Computed values

According to r2SCAN+U, Al2 Ge3 Mn3 O12 (Ia$\bar{3}$d) has a G of 82 GPa and a Young's modulus (Y) of 209 GPa. According to DFT-r2SCAN, Ir1 Na3 O6 Sc2 (C2/m) has a G of 65 GPa and a Young's modulus (Y) of 166 GPa.